* NiTa2F12 (P-1): PBEsol+SOC magnetic moment 0.13 μB per atom
* CoNi6Ga (P4/mmm): DFT (PBEsol) magnetic moment 0.55 μB per atom
* FeNi$_{5}$ (Cmmm): mBEEF magnetic moment 1.10 μB per atom
* UNi$_{2}$P$_{2}$ (I4/mmm), +1.5% strain applied along the [110] axis: PBEsol+SOC magnetic moment 0.28 μB per atom